DFT results

1. unsupported (110) nanosheet comprising 8 cationic layers of m-Hf0.5Zr0.5O2 (P21/c), Hf and Zr in alternate planes, at -1.5% biaxial strain, bare: one-shot HSE06 on r2SCAN+rVV10 orbitals and geometries (remark: this method missed its lab check; the k-mesh can miss a band edge) ionisation energy (from the bulk band edge, face with the higher vacuum level) 7.01 eV, ionisation energy (from the bulk band edge, face with the lower vacuum level) 6.96 eV
2. unsupported (-111) nanosheet comprising 5 cationic layers of m-ZrO2 (P21/c), with 4 × (O added as a peroxide) on each face per 44 Å² cell: one-shot HSE06 on r2SCAN+rVV10 orbitals and geometries (remark: not checked against measurements; the k-mesh can miss a band edge) ionisation energy (mean of both faces) 8.29 eV, electron affinity (mean of both faces) 4.13 eV, theoretical band gap (counting any surface states) 4.2 eV
3. vacuum-separated HfO2 (001) slab containing 3 cation planes and constructed from the non-centrosymmetric orthorhombic structure (space group Pca2_1), polar axis c, with 2 H2O taken up on each face and 1 × (H⁺ taken off on the positive face and H⁺ added on the negative face) per 26 Å² cell: r2SCAN+rVV10 (remark: not checked against measurements; sensitive to the arrangement of H; the k-mesh can miss a band edge) ionisation energy (polarization's positive face) 6.05 eV, ionisation energy (polarization's negative face) 5.56 eV, electron affinity (polarization's positive face) 1.13 eV, electron affinity (polarization's negative face) 0.64 eV, theoretical band gap (counting any surface states) 4.9 eV